DFT results

PBEsol on HSE06 geometries gives the Al–Cu complex (Al_Zn–Cu_Zn) in wurtzite zinc(II) oxide (space group P63mc, no. 186) (charge +1, spin 1/2, about Cs symmetry, nucleus: Zn with 4 O at 1.96 to 1.97 Å, 3.28 Å from the atom with the most spin, mean of 2 alike) (remark: the isotropic part lacks core polarization) an isotropic part of the zinc-67 hyperfine coupling of -2.21 MHz and a ⁶⁷Zn anisotropic hyperfine constant b (A∥ = a + 2b) of 0.39 MHz.